DFT results

K2InH6B in P2_1/m by r2SCANh => enthalpy of formation -0.35 eV atom⁻¹